{"compound": "NbCr3Al2C2", "space_group": "P3m1", "system": "-2% biaxial strain in the (0001) plane", "method": "DFT-HSE06", "energy difference ΔE with respect to the unstrained lattice [meV atom⁻¹]": 12.42, "average of the two in-plane principal stresses (tension taken as positive) [GPa]": -8.607}
{"compound": "indium beta-alumina (InAl₁₁O₁₇)", "system": "ε_biax = -1% in the (101̄0) plane", "method": "PET-OMat-S (machine-learned potential)", "energy difference ΔE with respect to the unstrained lattice [meV atom⁻¹]": 2.078, "average of the two in-plane principal stresses (tension taken as positive) [GPa]": -3.076}
{"compound": "SrAg₂SnS₄", "space_group": "#23", "system": "ε = -2.4% along [010], all other strain components zero", "method": "DFT-PBEsol", "energy difference ΔE with respect to the unstrained lattice [meV atom⁻¹]": 2.782, "uniaxial stress σ (positive in tension) [GPa]": -1.509}
{"compound": "TiRu2Si", "space_group": "Fm-3m", "system": "+0.5% uniaxial strain along [110]", "method": "LAK", "energy difference ΔE with respect to the unstrained lattice [meV atom⁻¹]": 0.380, "uniaxial stress σ (positive in tension) [GPa]": 1.786}
{"compound": "BaGe₇P₁₂", "space_group": "#148", "system": "ε_biax = -1% in the (0001) plane", "method": "DFT-r2SCAN", "energy difference ΔE with respect to the unstrained lattice [meV atom⁻¹]": 1.924, "average of the two in-plane principal stresses (tension taken as positive) [GPa]": -1.351}
{"compound": "HfSnS3Se", "space_group": "Cm", "system": "-0.8% uniaxial strain along [010]", "method": "r2SCAN+D3(BJ)", "energy difference ΔE with respect to the unstrained lattice [meV atom⁻¹]": 0.668, "uniaxial stress σ (positive in tension) [GPa]": -0.994}
{"compound": "Fe₂Pt₂PdNi₂", "space_group": "#12", "system": "-0.5% uniaxial strain parallel to [001]", "method": "PET-OMat-S (machine-learned potential)", "energy difference ΔE with respect to the unstrained lattice [meV atom⁻¹]": 0.193, "uniaxial stress σ (positive in tension) [GPa]": -0.988}
{"compound": "4H-ZnS", "space_group": "P63mc", "system": "-3% uniaxial strain along [1-100], other dimensions held", "method": "DFT-PBEsol", "energy difference ΔE with respect to the unstrained lattice [meV atom⁻¹]": 8.293, "uniaxial stress σ (positive in tension) [GPa]": -4.003}
{"compound": "Mo₂S₃", "space_group": "#11", "system": "ε_biax = +2.25% in the (001) plane", "method": "PET-MAD-S 1.6 (machine-learned potential)", "energy difference ΔE with respect to the unstrained lattice [meV atom⁻¹]": 7.490, "average of the two in-plane principal stresses (tension taken as positive) [GPa]": 3.127}
{"compound": "C6H8N2O2", "space_group": "P21/c", "system": "+2% biaxial strain in the (010) plane", "method": "PET-OMAD-S+D3(BJ) (machine-learned potential)", "energy difference ΔE with respect to the unstrained lattice [meV atom⁻¹]": 0.180, "average of the two in-plane principal stresses (tension taken as positive) [GPa]": 0.316}
{"compound": "Tl₂BiO₅", "space_group": "#15", "system": "-0.75% uniaxial strain parallel to [100]", "method": "MACE-MPA-0 (machine-learned potential)", "energy difference ΔE with respect to the unstrained lattice [meV atom⁻¹]": 0.147, "uniaxial stress σ (positive in tension) [GPa]": -0.390}
{"compound": "USbAsO₆", "system": "ultrathin sheet, isotropic in-plane strain of +3%", "method": "DFT-r2SCAN", "energy difference ΔE with respect to the unstrained lattice [meV atom⁻¹]": 9.460, "average in-plane stress (tensile positive) [N/m]": 1.436}
{"compound": "Sn₃Ge₇Si₂", "space_group": "#8", "system": "ε_biax = -2% in the (010) plane", "method": "PET-OMat-S (machine-learned potential)", "energy difference ΔE with respect to the unstrained lattice [meV atom⁻¹]": 7.525, "average of the two in-plane principal stresses (tension taken as positive) [GPa]": -2.326}
{"compound": "ordered Ga₀.₈Al₀.₂P", "space_group": "#160", "system": "ε_biax = +2.4% in the (0001) plane", "method": "PET-OMAD-S+D3(BJ) (machine-learned potential)", "energy difference ΔE with respect to the unstrained lattice [meV atom⁻¹]": 12.60, "average of the two in-plane principal stresses (tension taken as positive) [GPa]": 4.133}
{"compound": "Sb₈S₉", "space_group": "#166", "system": "ε = -2.4% along [11̄00], all other strain components zero", "method": "optPBE-vdW", "energy difference ΔE with respect to the unstrained lattice [meV atom⁻¹]": 4.322, "uniaxial stress σ (positive in tension) [GPa]": -2.169}
{"compound": "Sr₂HgAsSb", "space_group": "#36", "system": "ε_biax = -0.5% in the (001) plane", "method": "DFT-r2SCAN", "energy difference ΔE with respect to the unstrained lattice [meV atom⁻¹]": 0.458, "average of the two in-plane principal stresses (tension taken as positive) [GPa]": -0.429}